InAlP₂ [P4̄m2, no. 115], Pd_In center | r²SCAN (remark: this charge state isn't settled) | d_min(Pd–P), q = -1: 2.40 Å | off-center distance of the Pd dopant, charge state -1: 0.02 Å
In₄AsP₃ [P4̄3m, no. 215], Pdᵢ center, alloy with ordered site occupancies | HSE | d_min(Pd–P), q = 0: 2.51 Å